| Crystal | System | Theory | Remark | Result |
|---|---|---|---|---|
| amorphous SiO<sub>2</sub> film surface with an areal OH density of 4.1/nm² | reaction O-H* + MoF6 → O-MoF5* + HF at a full inhibitor layer of butylphosphonic acid (bound by BuPO3H2 + OH* → PC4H10O3* + H2O; 3.4 per nm²), less one molecule per cell,, A = 1.45 nm² per cell | rev-vdW-DF2//r2SCAN+rVV10 | not checked against measurements; one patch of a glass that a learned potential made; the slab has a lower form | ΔE<sub>r</sub> for forming the adsorbed products from the non-interacting reactants 0.18 eV |
| amorphous HfO2 with 6.7 OH per nm² | reaction [C4H9S]* + HfCp2Cl2 → Cl* + [C4H9S]Hf(C5H5)2Cl (HfCp2Cl2 = dichlorobis(cyclopentadienyl)hafnium) at a full inhibitor layer of butanethiol (bound by BuSH + OH* → C4H9S* + H2O; 3.3 per nm²), less one molecule per cell,, 1.19 nm² cell | HSE06-D3(BJ)//r2SCAN+rVV10 | not checked against measurements; one patch of a glass that a learned potential made | ΔE<sub>rxn</sub> (separated reactants → separated products) 0.71 eV |
| otherwise H-covered Si(001)-2×1 | reaction AsH2* + H* → AsH* + H2(g) (elimination from an adsorbed fragment; the group's H leaves with the other site's H) at neighbouring atoms of two dimers in one row (Si-AsH2 and Si-H), 2.36 nm² cell | r2SCAN+rVV10 | not checked against measurements | ΔE<sub>r</sub> at the best site identified, products at infinite separation 1.25 eV |
| a-InGaZnO<sub>4</sub> at a low density of 4.75 g/cm³ | H atom (of a hydroxyl; nearest O at 0.970 and 2.47 Å; its O has Ga at 2.07 Å (which has 5 O), Zn at 2.15 Å (4 O), In at 2.46 Å (5 O)) at interstitial H (charge -1; as a hydroxyl; nearest metals Ga at 2.4 Å, Zn at 2.6 Å, In at 2.8 Å, Zn at 3.3 Å and Zn at 3.4 Å) | HSE06 on r2SCAN geometries | such values missed their lab check, which had only other elements; a learned potential made the glass; metals trap two of the electrons, and in HSE06 such forms are almost never as stable as charge +1; includes a lasting rearrangement of the glass | nuclear quadrupole coupling constant C_Q of ²H 0.293 MHz; η<sub>Q</sub> 0.03 |
| H-transfer step from adsorbed CH<sub>3</sub>O to the Mo(111) surface, CH<sub>3</sub>O* → HCHO* + H* | - | optB88-vdW//rev-vdW-DF2 | the same calculation in rev-vdW-DF2 missed its lab check | energy barrier for the surface reaction from the adsorbed initial state 0.74 eV |
| freestanding (110)-oriented cubic Fm-3m ZrO<sub>2</sub> thin film with a thickness of 8 cation layers | H<sub>2</sub>O adsorbed on both faces, 2 per 36 Å² on each | r2SCAN+rVV10 | not checked against measurements; the film left that phase as it relaxed, and what it became depends on the search; sensitive to the arrangement of H; the k-mesh can miss a band edge | mean ionization potential (IP) of the top and bottom surfaces 6.19 eV; χ (mean of both faces) 1.69 eV; calculated E<sub>gap</sub> (counting any surface states) 4.49 eV |
| a Ga dangling bond (backed by three N) with added Cl near the interface of Al2SiO5 on GaN(0001) | 0.8 Å into the GaN from interface 1, the Ga face, (0001), of GaN against Al2SiO5 | HSE06 hybrid DFT | one site in one model; the site was built around H, so may be tight; a lower structure may be missing; the passivant also bonds to other atoms; not checked against measurements | passivation reaction energy relative to Cl<sub>2</sub> molecules, with the Fermi level at GaN midgap (negative if exothermic) 0.17 eV; passivation reaction energy (negative if exothermic) from HCl, releasing 1/2 H2 (Fermi level at mid-gap of GaN) 1.15 eV |
| amorphous Al2O3 with 7.2 OH per nm² | reaction O-H* + Hf(MeCp)2Me2 → O-Hf(MeCp)2Me* + CH4 (Hf(MeCp)2Me2 = dimethylbis(methylcyclopentadienyl)hafnium), 2.22 nm² cell, gas at 10 Pa | transition-state theory on optB88-vdW//r2SCAN+rVV10 | r2SCAN+rVV10 missed its lab check on sticking probabilities; includes a surface proton's move; one patch of a glass that a learned potential made; the slab has a lower form | Arrhenius E<sub>a</sub> of the reaction from the adsorbed state at 250 °C 0.20 eV; log10(k/s⁻¹) from the adsorbed state at 250 °C 9.1 |
| CH<sub>2</sub>C(O)CHC(CH<sub>2</sub>)O/Ru(10-11) adsorption system | - | rev-vdW-DF2 | - | minimum bond length from adsorbed-species carbon to surface ruthenium 2.15 Å; minimum bond length from adsorbed-species oxygen to surface ruthenium 2.02 Å; longest intra-adsorbate C-C bond length 1.46 Å; longest C-O bond length in the adsorbate 1.37 Å |
| isolated slab of 8 cation layers cleaved from bulk rutile SnO<sub>2</sub> (P42/mnm) along the (110) plane | bare surfaces | r2SCAN+rVV10 | not checked against measurements | average Bader charge per cation in cation layer 1 from each surface, both sides averaged 2.52 e; average Bader charge per cation in cation layer 2 from each surface, both sides averaged 2.60 e; average Bader charge per cation in cation layer 3 from each surface, both sides averaged 2.60 e; average Bader charge per cation in cation layer 4 from each surface, both sides averaged 2.61 e |
| In<sub>2</sub>O<sub>3</sub> in the amorphous phase | O atom (bonded to 4 In at 2.15 to 2.37 Å), defect-free quenched configuration #2 | HSE06 on r2SCAN geometries | such values missed their lab check; a learned potential made the glass | ¹⁷O quadrupole coupling constant (C_Q) -1.47 MHz |
| amorphous Ga-Zn oxide (Ga:Zn = 1:1) | O atom (bonded to 4 Zn; 2.90 Å from the defect) at an O vacancy (charge 0; the missing O was bonded to 1 Ga and 3 Zn; nearest metals Ga at 1.6 Å, Zn at 1.8 Å, Zn at 2.5 Å, Zn at 2.7 Å and Ga at 3.6 Å) | HSE06 on r2SCAN geometries | such values missed their lab check; a learned potential made the glass | ¹⁷O quadrupole coupling constant (C_Q) -3.13 MHz |